Within rev-vdW-DF2, the reaction SiH3SiHSiH3* → SiH3SiH* + SiH3* on Ru/Si-terminated CsCl-type RuSi(110) (remark: not checked against measurements; a bond is so stretched that an adsorbate may be little more than its pieces) is found to have a reaction energy at infinite separation of the adsorbed species of -0.15 eV.
Within rev-vdW-DF2//r2SCAN+rVV10, NEt3 adsorbed on amorphous Si3N4 with 4.3 NH2 and 4.3 NH per nm² (coverage 0.86 per nm², intact) (remark: not checked against measurements; one small patch, and a learned potential made the glass; the surface is metastable, as it has a lower form) is found to have a binding energy to the surface (negative if bound) of -0.61 eV.
Within HSE06 hybrid DFT, interstitial oxygen in amorphous indium zinc oxide (In:Zn = 1:3) (at a site where it rests at charge 0 as a peroxide ion, with O bonded to Zn at 2.07 Å, In at 2.28 Å, In at 2.41 Å, and O bonded to Zn at 2.05 Å, Zn at 2.10 Å, In at 2.22 Å) (remark: a learned potential made the glass; not checked against measurements, and a related check on crystals missed; a single hole may be bound too weakly; one site in one model; includes a lasting rearrangement of the glass) is found to have an E_c − ε(0/-1) of 0.59 eV and an acceptor ionization energy (0/-1) of 1.39 eV.
The titanium interstitial in bixbyite In2O3 (space group Ia-3, cubic) was studied in HSE06 hybrid DFT (remark: a lower state may be missing; this method missed its lab check on levels), where its PL FWHM (300 K, hole capture, initial charge +3) equals 0.71 eV.
adsorbed H2 on Al-terminated RuAl(100) carrying 14.9 pre-adsorbed F per nm² (1.07 nm² surface supercell) was studied in rev-vdW-DF2 (remark: this method missed its lab check on clean surfaces; the surface itself rearranges), where its ΔE_ads (negative for stable adsorption) equals -0.06 eV and its adsorption energy penalty vs. the clean surface (positive = weaker binding) equals -0.01 eV.
Within r2SCAN+rVV10, polar orthorhombic (Pca21) HfO2 with Ce on 12.5% of the cation sites, with the dopants filling adjacent cation planes in turn, normal to the polar phase's b axis (stress-free, Hf28Ce4O64 cell) is found to have a Bader charge of Ce (average) of 2.42 e, a Bader charge of Hf (average) of 2.73 e and a Bader charge of O (average) of -1.35 e.
a single Ru adatom on Ta(110) with Ag in a quarter of its top layer was studied in r2SCAN+rVV10 (remark: the added element's arrangement is assumed), where its energy change on exchange with a top-layer atom equals -1.685 eV.
the isolated neutral Ca–La diatomic system (most stable electronic state found, E = 0 for the dissociated atoms) was studied in scalar-relativistic CCSD(T) (remark: not checked against measurements), where its interatomic potential at 1.5 Å equals 30.02 eV, its interatomic potential at 1.6 Å equals 21.76 eV, its interatomic potential at 1.8 Å equals 11.13 eV, its interatomic potential at 2 Å equals 5.741 eV and its interatomic potential at 2.6 Å equals 1.034 eV.
Within ωB97M-V//ωB97X-D3(BJ), the gas-phase electron-impact dissociative ionization SeCl(SH) + e⁻ → SH⁺ + SeCl + 2e⁻ (remark: not checked against measurements) is found to have a 0 K thermochemical threshold energy of 12.74 eV.
TiO2 (anatase, 8 f.u.) with Ti partially replaced by 2 Ga and 2 Sb (minimum-energy configuration among those examined, no residual stress, sp. gr. P2, anatase parent-cell axes (a ≤ b), monodomain at constant strain and 0 K) was studied in r2SCAN+rVV10 with PBEsol's Born charges and ε∞ (remark: this method missed its lab check), where its directionally averaged static relative permittivity ε_r equals 19.7, its static dielectric constant along a equals 20.5, its static dielectric constant along b equals 20.5 and its static dielectric constant along c equals 18.0.
the aqueous conversion of [SbCl2(OH)(H2O)] (seesaw, singlet) to [SbCl2(OH)(H2O)2] (square pyramidal, singlet) (water in the balanced reaction taken as liquid) was studied in ωB97M-V/SMD//B3LYP-D4 with 12 explicit outer waters and a learned potential's vibrations (remark: not checked against measurements; unsure by about 10 kJ/mol), where its standard ΔG at 25 °C equals 1.0 kJ mol⁻¹.
B4-type AlN with 8.33% of its cation sites occupied by Y, columnar dopant ordering along the c axis (variable-cell relaxation to zero stress, Al44Y4N48 supercell, single-domain state) was studied in r2SCAN+rVV10 (remark: this method missed its lab check), where its d33 equals 5.8 pm/V, its d31 equals -2.5 pm/V, its d15 equals -3.5 pm/V and its d33,f of a substrate-clamped film along the c axis equals 4.29 pm/V.
Within transition-state theory on rev-vdW-DF2//r2SCAN+rVV10, W(CO)6 adsorbed on a full inhibitor layer of (dimethylamino)trimethylsilane (bound by SiMe3(NMe2) + H* → SiC3H9* + C2H7N; 2.8 per nm²) on a-SiO2 with an OH site density of 4.1 sites/nm² (10 Pa gas pressure, 1.45 nm² cell) (remark: not checked against measurements; one patch of a glass that a learned potential made; the slab has a lower form; with estimated vibrations) is found to have a log10(θ) at adsorption-desorption equilibrium for the intact molecule, 250 °C, reactions ignored of -9.1.
An I atom (bonded to 2 Ni and 2 Al of the surface) of reacted TiI4 (split into I3Ti (on Ni) and I (on Al and Ni)) on clean NiAl(110) surface (at a coverage of 1.08/nm²) was studied in r2SCAN ΔSCF on r2SCAN+rVV10 geometries (remark: its lab check passed, but had no case like this; other products may be lower), where its I 3d5/2 BE (vs. E_F, one-point calibration to experiment) equals 619.92 eV.
An In atom (bonded to 5 O; to 6 O without the defect; 2.98 Å from the defect) at an O vacancy holding one H (charge +1; as H on metal; the missing O was bonded to 1 In, 1 Ga and 2 Zn; nearest metals Zn at 1.7 Å, Zn at 1.8 Å, Ga at 2.1 Å, In at 3.0 Å and Zn at 3.2 Å) in melt-quenched amorphous InGaZnO4 (quench rate 3 K/ps) was studied in LAK on r2SCAN geometries (remark: such values missed their lab check, which had only other elements; a learned potential made the glass; includes a lasting rearrangement of the glass), where its QCC C_Q for In-115 equals -303 MHz.
Within HSE06 hybrid DFT, interstitial oxygen in hexagonal La2O3 (charge -1, spin 1/2, about C2h symmetry, nucleus: La with 8 O at 2.39 to 2.83 Å, 2.69 Å from the atom with the most spin, mean of 2 alike) (remark: this charge is never the stable one; the isotropic part lacks core polarization) is found to have a ¹³⁹La A-tensor principal component (smallest in magnitude) of -12.0 MHz, an intermediate-magnitude principal value of the ¹³⁹La hyperfine tensor of -20.2 MHz and an eigenvalue of the ¹³⁹La hyperfine interaction tensor with the largest absolute value of -20.5 MHz.
the reaction SiF2CH3* → CH3* + SiF2* on Mo(110) was studied in rev-vdW-DF2, where its breaking C-Si bond distance at the TS equals 2.33 angstrom, its magnitude of the TS imaginary frequency with the slab atoms held fixed equals 173 cm-1, its Q_ads^TS (Bader, net) equals -0.69 e and its zero-point energy correction to the forward activation energy equals -0.06 eV.
A neutral Ga atom on Ge's site in Cl-covered Ge(001)-2×1 (surface cell area 1.28 nm²) was studied in RPBE//r2SCAN+rVV10 (remark: r2SCAN+rVV10 missed its lab check), where its ΔE_seg (L9 → L1, surface layer), <0 favourable equals -0.23 eV, its E_seg, 9th → 2nd layer (negative if favorable) equals 0.08 eV, its segregation energy from the ninth to the third atomic layer (between the dimer rows), negative if favourable equals -0.12 eV, its segregation energy from the ninth to the third atomic layer (under a dimer row), negative if favourable equals 0.18 eV, its E(layer 4, between dimer rows) − E(layer 9) equals -0.07 eV and its E_seg, 9th → 4th layer, under a dimer row (negative if favorable) equals 0.10 eV.
the isolated neutral Te–Ba diatomic system (collision: head-on, energy: CM frame, electronic state: lowest found) was studied in scalar-relativistic MP2 (remark: not checked against measurements), where its apsis of the collision at 1 eV equals 2.249 angstrom, its apsis of the collision at 3 eV equals 2.157 angstrom, its apsis of the collision at 10 eV equals 1.960 angstrom, its apsis of the collision at 30 eV equals 1.682 angstrom, its apsis of the collision at 100 eV equals 1.335 angstrom and its apsis of the collision at 300 eV equals 1.032 angstrom.
The reaction Hf(NMe2)4 → C8H23HfN4* + H* (by C-H scission; Hf(NMe2)4 = tetrakis(dimethylamido)hafnium) at a full inhibitor layer of pivalic acid (bound by tBuCOOH → C5H9O2* + ½ H2; 3.8 per nm²), less one molecule per cell, on bare Ru(0001) (1.57 nm² cell, gas at 10 Pa) was studied in transition-state theory on r2SCAN+rVV10 (remark: not checked against measurements; the inhibitors move aside, over an unknown barrier; with estimated vibrations), where its Arrhenius parameter E_a for the rate constant from the adsorbed state at 250 °C equals 0.60 eV, its log10 of the attempt frequency for reaction from the adsorbed state in s⁻¹ at 250 °C equals 8.6, its base-10 logarithm of the unimolecular rate constant from the adsorbed state in s⁻¹ at 250 °C equals 2.8, its log10 k_r (reverse reaction, k_r in s⁻¹) at 250 °C equals 8.1 and its log10 of the reaction probability at 250 °C equals -5.9.
Within r2SCAN+rVV10, cation-anion co-doped Hf0.5Zr0.5O2 (Ta on 6.25% of metal sites, N on 3.12% of anion sites) in the antipolar orthorhombic Pbca phase (zero stress, one Hf15Zr15Ta2O62N2 special quasirandom structure (SQS)) (remark: not checked against measurements) is found to have a calculated band-gap energy (counting any defect levels) of 3.9 eV.
the surface reaction Si3H8(ad) → SiH3SiH2(ad) + SiH3(ad) on Si-terminated TiSi2(021) (C49 phase, axis order a < c < b) was studied in r2SCAN+rVV10//rev-vdW-DF2 (remark: the same calculation in rev-vdW-DF2 missed its lab check; further bonds break past the saddle), where its saddle-point energy with respect to the gaseous reactant equals -0.90 eV.
Within HSE06 on r2SCAN geometries, an O atom (neighbours Ga at 1.89 Å (which has 4 O), Ga at 1.91 Å (4 O), In at 2.17 Å (5 O); 3.03 Å from the defect) at an O vacancy (charge +1; the missing O was bonded to 3 In; nearest metals In at 1.8 Å, In at 2.1 Å, In at 2.3 Å, In at 3.1 Å and Ga at 3.3 Å) in amorphous In-Ga-Zn oxide (In:Ga:Zn = 2:1:1) (remark: not checked against measurements; a learned potential made the glass; it may ionize in a larger cell; this form is never the stable one in HSE06) is found to have an isotropic hyperfine interaction constant of the ¹⁷O nucleus of -102 MHz, an oxygen-17 principal hyperfine parameter A of smallest magnitude of -92.0 MHz, a ¹⁷O HFC tensor principal value of intermediate magnitude of -93.0 MHz and a ¹⁷O HFC tensor principal value of greatest magnitude of -122 MHz.
neutral loss of CO on electron ionization of gaseous TiF4(CO) (products: TiF4⁺ + CO + 2 e⁻) was studied in ωB97M-V//ωB97X-D3(BJ) (remark: not checked against measurements), where its 0 K thermochemical threshold energy equals 14.50 eV.
Within CCSD(T)//ωB97X-D3(BJ), the electron-induced loss of a singly charged chlorine cation from gas-phase TiClI leaving neutral TiI and 2 free electrons (remark: not checked against measurements) is found to have a 0 K thermochemical threshold energy of 18.06 eV.
Within r2SCAN+rVV10, HfCl4/Si(111):OH, with each top-layer Si bonded to a single OH (intact molecule, surface coverage 0.87 nm^-2) (remark: an idealized termination) is found to have a minimum Hf-O distance between adsorbate Hf and surface O of 2.20 angstrom, a shortest H···Cl hydrogen-bond distance (surface O-H donor) of 2.13 angstrom and a largest change in Hf-Cl bond length on adsorption of 0.186 angstrom.
Within r2SCAN+rVV10, a free-standing β-Ga2O3 (-201) slab (C2/m phase) with 6 cation layers (indexed on a 12.2 × 3.0 × 5.8 Å cell, 2×1 cell, with 2 × (O replaced by 2 F) on each face per 45 Å² cell) (remark: not checked against measurements) is found to have a percentage change from bulk in the separation of cation layers 1 and 2 (labelled from the surface inwards, mean of upper and lower faces) of 6.3 %, a percentage change from bulk in the separation of cation layers 2 and 3 (labelled from the surface inwards, mean of upper and lower faces) of -1.6 % and a percentage change from bulk in the separation of cation layers 3 and 4 (labelled from the surface inwards, mean of upper and lower faces) of 1.3 %.
the gas-phase dissociative electron attachment e⁻ + ZnH(NH2) → Zn(NH2) + H⁻ was studied in ωB97M-V//ωB97X-D3(BJ) (remark: not checked against measurements), where its 0 K thermochemical threshold energy equals 2.76 eV.
the reaction CH3* → CH2* + H* on Si-terminated ZrSi2(021) (axes c < a < b) was studied in RPBE//rev-vdW-DF2, where its activation energy (E_a) relative to the adsorbed reactant state equals 1.14 eV.
Within HSE06 hybrid DFT, monoclinic ZrO2 (P21/c), 6.25% Ce on cation sites, with adjacent dopant planes stacked along the polar phase's c axis (Zr30Ce2O64 periodic cell, no epitaxial constraint, relaxed lattice) (remark: not checked against measurements) is found to have a minimum pseudocubic lattice parameter of 5.177 angstrom, an intermediate pseudo-cubic cell parameter of 5.212 angstrom and a length of the longest pseudocubic cell edge of 5.355 angstrom.
the gas-phase reaction Zn(acac)2(PH3) → Zn(acac)2 + PH3 (acac: acetylacetonato) was studied in PBE0-D3(BJ) (remark: a ligand is only loosely held), where its initial-state Zn-P bond length for the ligand that is lost equals 3.987 angstrom, its Σ(Wiberg-Mayer bond orders) to the leaving ligand equals 0.00, its Bader charge of the leaving ligand in the reactant equals 0.00 e and its electronic bond dissociation energy without fragment relaxation equals 17 kJ mol⁻¹.
Within transition-state theory on optB88-vdW//r2SCAN+rVV10, the reaction C3H9OSi* + H* → C3H10OSi at a full inhibitor layer of (dimethylamino)trimethylsilane (bound by SiMe3(NMe2) + H* → SiC3H9* + C2H7N; 2.5 per nm²) on NH2/OH/NH-terminated amorphous Si2N2O (1.7, 3.4 and 3.4 groups/nm², respectively) (1.18 nm² surface unit cell) (remark: r2SCAN+rVV10 missed its lab check on layers' densities and losses; an upper limit; from a constrained structure, not a true saddle; its edge-sharing tetrahedra may be unusually reactive; one patch of a glass that a learned potential made; the slab has a lower form; with estimated vibrations) is found to have an activation energy of the forward reaction from the local Arrhenius slope at 250 °C of 3.52 eV and a log10 of the forward rate constant in s⁻¹ at 250 °C of -20.4.